Calculated properties

A F-for-O substitution adjacent to an Al-for-Si substitution in zircon (ZrSiO4) (charge -1, spin 1/2, about Cs symmetry, nucleus: F with 1 Al at 1.74 Å and 2 Zr at 2.25 to 2.36 Å, part of the defect, 2.25 Å from the atom with the most spin) was studied in DFT-HSE06, where its net spin on the atom (in its Voronoi cell) equals 0.040 electrons and its net p spin on the atom (in its PAW sphere) equals 0.005 electrons.

interstitial oxygen just below the Al/Ru-terminated (110) surface of RuAl (weakest-bound of 4 O_ads per cell (5.3 nm⁻²) taken to its lowest-energy O_sub site ≤ 2.15 Å deep, the rest remaining O_ads) was studied in RPBE on rescaled rev-vdW-DF2 geometries (remark: the same calculation in rev-vdW-DF2 missed its lab check on pure metals), where its energy relative to O on the surface equals 1.73 eV.

Within PBEsol on HSE06 geometries, a Pt-for-Ga substitution in wurtzite GaN (charge +2, spin 1/2, about Cs symmetry, nucleus: Ga with 4 N at 1.92 to 1.97 Å, 3.29 Å from the atom with the most spin, mean of 2 alike) (remark: rough, as it's sensitive to the k-mesh; the isotropic part lacks core polarization) is found to have an isotropic ⁶⁹Ga hyperfine coupling a of 6.67 MHz and an axial ⁶⁹Ga hyperfine coupling b (A∥ = a + 2b) of 4.52 MHz.

N on O's site next to interstitial H in HfO2 (space group Pca21) (charge +2, at a 3-fold site of O, C1 symmetry) was studied in PBEsol at r2SCAN's lattice, where its distance H···O (to the nearest acceptor that the defect's H faces) equals 2.185 Å and its bond length N-H (at the defect) equals 1.033 Å.

A N-for-O substitution adjacent to a Li-for-Ga substitution in β-Ga2O3 (charge +2, spin 1/2, on the Ga site with 4 O at a mean 1.84 Å and the O site with 3 Ga at a mean 1.87 Å, about C1 symmetry, nucleus: Ga with 4 O at 1.83 to 1.88 Å, 5.49 Å from the atom with the most spin) was studied in DFT-HSE06 (remark: the isotropic part lacks core polarization), where its principal ⁶⁹Ga hyperfine value (smallest in size) equals 5.25 MHz, its principal ⁶⁹Ga hyperfine value (middle in size) equals 5.29 MHz and its principal ⁶⁹Ga hyperfine value (largest in size) equals 6.78 MHz.

Within r2SCAN+rVV10 with PBEsol's Born charges and ε∞, an anatase TiO2/ZrO2 (001) superlattice (stacking 2/1, fully relaxed, space group C2/c, a ≤ b along ideal anatase axes, single-domain state at 0 K, cell shape and size fixed) (remark: this method missed its lab check) is found to have a permittivity between fields of ±1 MV/cm (normal to the layers) of 21.9, a polarization induced by 1 MV/cm (normal to the layers) of 1.85 μC/cm² and an energy density stored at 1 MV/cm (normal to the layers) of 0.92 J/cm³.

gaseous TiCpF (name: (cyclopentadienyl)fluorotitanium) was studied in G0W0@ωB97X-D3(BJ)//ωB97X-D3(BJ) (remark: not checked against measurements), where its binding energy of occupied level 1 (counted from the highest, with levels of like energy grouped) equals 6.6 eV, its binding energy of occupied level 2 (counted from the highest, with levels of like energy grouped) equals 7.8 eV, its binding energy of occupied level 3 (counted from the highest, with levels of like energy grouped) equals 9.5 eV, its binding energy of occupied level 4 (counted from the highest, with levels of like energy grouped) equals 13.3 eV, its binding energy of occupied level 5 (counted from the highest, with levels of like energy grouped) equals 13.6 eV and its binding energy of occupied level 6 (counted from the highest, with levels of like energy grouped) equals 14.1 eV.

diffusion of N along the Σ11 (113)[1-10] symmetric tilt GB in fcc Cu was studied in RPBE (remark: the same calculation in r2SCAN missed its lab check), where its migration barrier of the interstitial N (along [1-10]) equals 0.83 eV and its migration barrier of the interstitial N (along [33-2]) equals 1.01 eV.

Within DFT-r2SCAN, an interstitial O atom adjacent to a Ga-for-Si substitution in 4H-SiC (4H polytype, +1 charge state, Si site with 4 C neighbors at 1.88–1.89 Å and C site with 4 Si neighbors at 1.88–1.90 Å) (remark: such values missed their lab check) is found to have an initial-state Si 2p binding-energy shift from the perfect crystal (one atom 2.9 Å from the defect's centre, the higher in value of 2 sorts there) of 0.44 eV, an initial-state Si 2p binding-energy shift from the perfect crystal (one atom 3.0 Å from the defect's centre) of 0.45 eV, an initial-state C 1s binding-energy shift from the perfect crystal (mean over 2 atoms 3.3 Å from the defect's centre) of 0.62 eV, an initial-state Si 2p binding-energy shift from the perfect crystal (mean over 2 atoms 3.6 Å from the defect's centre) of 0.20 eV, an initial-state C 1s binding-energy shift from the perfect crystal (mean over 2 atoms 3.7 Å from the defect's centre) of 0.53 eV and an initial-state Si 2p binding-energy shift from the perfect crystal (one atom 3.9 Å from the defect's centre) of 0.40 eV.

Within ωB97X-D3(BJ), the transition state of the gas-phase protolysis Ir(CH2CHCHCH2)Cp + CH3OH → Ir(CH2CHCHCH2)(CH3O) + CpH (on the singlet potential energy surface) is found to have a magnitude of the imaginary frequency of 1290 cm-1 and a total Hirshfeld charge on the first reactant's atoms of -0.02 e.

A surface Ir atom (bonded to 9 Ir, and to Ir of the adsorbate; level with the adsorbate-free surface's top heavy atom; one of 2 alike) beside intact adsorbed (1,5-cyclooctadiene)(ethylcyclopentadienyl)iridium on adsorbate-free Ir (111) facet (adsorption density 0.63 nm⁻²) was studied in r2SCAN on r2SCAN+rVV10 geometries (remark: partly dissociated, with a bond stretched by over 18%), where its Bader charge of Ir (ground state) equals -0.11 e, its Bader charge of Ir (with the core hole, counting its charge) equals -0.27 e and its range of the initial-state Ir 4f7/2 shifts over the like atoms (highest less lowest) equals 0.09 eV.

Within rev-vdW-DF2, Mo(CH3C(O)CC(CH3)O)(acac) adsorbed on Mo(110) precovered with 11.4 O per nm² (1.75 nm² cell, acac: acetylacetonate) (remark: the layer rearranges into a higher form than its reference, and a lower one may exist; an adsorbed state may be short-lived; the layer has a lower arrangement that the search missed) is found to have a net Bader charge on the adsorbate of -0.27 e, a work function change on adsorption of -1.47 eV and a highest harmonic wavenumber of the adsorbate of 3124 cm-1.

B diffusing interstitially in AuAl2 (space group Fm-3m) (ground state B on an Au site with the Au atom pushed out, 1 bar each of B2H6 and H2, dilute limit, no compound formation) was studied in RPBE + harmonic transition-state theory on rescaled r2SCAN geometries and vibrations (remark: not checked against measurements; the lowest interstitial has a host atom off its site, which may take a high barrier to reach; the barrier differs much at the rougher settings that chose the path), where its log10 of the permeability in atoms/(m s) (100 °C) equals -14.7, its log10 of the permeability in atoms/(m s) (400 °C) equals 4.7 and its log10 of the permeability in atoms/(m s) (800 °C) equals 13.7.

Within DFT-PBEsol, Ta at the Σ3 (112)[1-10] coherent twin boundary in bcc W (solute coverage of 1.36 nm⁻²) (remark: the same calculation in r2SCAN missed its lab check; the solute's site lies off the boundary plane) is found to have a segregation energy from its most stable site in bulk W (negative if bound) (most stable site) of 0.04 eV.

InSb:Ge (F-43m, N_Ge = 2.3×10²⁰ cm⁻³, 1.56% of Sb sites) (ordered neutral dopants, r2SCAN+rVV10 lattice parameters of the pristine host, spin-orbit coupling neglected) was studied in DFT-r2SCAN (remark: not checked against measurements), where its Fermi level below the valence band edge (undoped host with as many holes in jellium) equals 0.127 eV.

An N atom (bonded to 2 C and Hf, and to Ta of the surface; N-C 1.47 Å, N-Hf 2.12 Å, N-surface Ta 2.35 Å) of intact adsorbed Hf(NMe2)4 on bare cubic TaN(100), distorted (coverage 0.65 per nm²) was studied in r2SCAN ΔSCF on r2SCAN+rVV10 geometries (remark: its lab check passed, but had no case like this; the thin slab distorts; the surface is metastable, as it has a lower form; the slab is probably too thin, so it may be 0.4 eV off), where its initial-state part of the N 1s shift (relative to the substrate's own line) equals 0.28 eV.

An O atom (bonded to 3 In and 1 Ga; 3.72 Å from the defect) at interstitial H (charge -1; as a hydroxyl; nearest metals In at 2.6 Å, In at 2.7 Å, In at 2.8 Å, Zn at 3.2 Å and In at 3.2 Å) in amorphous InGaZnO_x (In/Ga/Zn molar ratio 4/1/1) was studied in LAK on r2SCAN geometries (remark: such values missed their lab check; a learned potential made the glass; it may ionize in a larger cell; metals trap two of the electrons, and in HSE06 such forms are almost never as stable as charge +1), where its quadrupole coupling C_Q of ¹⁷O equals 1.81 MHz.

An O atom (neighbours Ga at 1.87 Å (which has 4 O), Zn at 1.99 Å (5 O), In at 2.22 Å (6 O), In at 2.29 Å (6 O)) in a-InGaZnO4 (cooling rate 3 K/ps) (no defects, quench #8, broadening = 1 eV, energy calibrated to expt. ZnO peak) was studied in r2SCAN with half a core hole (remark: not checked against measurements; a learned potential made the glass), where its peak cross-section of the O K-edge absorption (1st of 2 peaks) equals 1.36 Mb and its peak cross-section of the O K-edge absorption (2nd of 2 peaks) equals 0.50 Mb.

Within r2SCAN with HSE06 band edges, a Ni-for-Zn substitution in ordered ZnSe0.25S0.75 (space group P-43m) (alloy with ordered site occupancies) (remark: such peaks were too low in GaN; this method missed its lab check on levels) is found to have an emission peak if radiative (hole capture at charge -1) of 1.85 eV.

Within binary-encounter-Bethe (BEB) theory on Hartree-Fock orbitals with an ωB97M-V threshold, gaseous SnH2(OMe)2 (name: dihydridodimethoxotin) (remark: this method missed its lab check) is found to have a peak total electron-impact ionization cross section of 13.1 Å².

an isolated slab with 6 metal-atom layers built from bulk P21/c ZrO2 in the (-111) orientation (bare, doped with 1 N for O and 1 F for O per 44 Å² cell, dopants in the second cation layer) was studied in r2SCAN+rVV10 (remark: not checked against measurements), where its shortest distance from F to N equals 2.54 Å and its mean change in the bond vectors far from the dopants equals 0.01 Å.

the reaction AlH2* + CuI* → AlH2I* + Cu* on Al/Cu-terminated η2-CuAl(001) (axes b < c < a) was studied in rev-vdW-DF2 (remark: the saddle is only one stage's, and another may be higher; DFT didn't follow the whole path), where its Cu-I distance in the transition state (breaking bond) equals 3.49 Å, its Al-I distance in the transition state (forming bond) equals 2.59 Å, its magnitude of the transition state's imaginary frequency (rigid slab) equals 27 cm-1, its net Bader charge on the adsorbate in the transition state equals -1.25 e and its zero-point correction to the forward barrier equals 0.01 eV.

rocksalt BaO with 1 Ba replaced by Mg in a supercell of 16 formula units (R3m, relaxed at zero stress, pseudocubic axes a ≤ b ≤ c, monodomain, mechanically clamped response at 0 K) was studied in DFT-PBEsol (remark: the same calculation in r2SCAN+rVV10 missed its lab check; the cell is polar, so this may be a frozen ferroelectric's response), where its mean static permittivity equals 51.0, its static permittivity along a equals 51.0, its static permittivity along b equals 51.0 and its static permittivity along c equals 51.0.

the aqueous oxidation of the Si-H bond of SiH2(SiH3)-H (a cluster model of silicon) by peracetic acid with HF (3 further explicit waters, etchant at 1 mol/L, its parts already together, an alternative to the lowest path found, multistep oxidation) was studied in ωB97M-V/C-PCM//B3LYP-D4 (remark: this method missed its lab check), where its Gibbs energy barrier at 25 °C (largest rise from the reactants or any minimum reached first) equals 155.3 kJ/mol.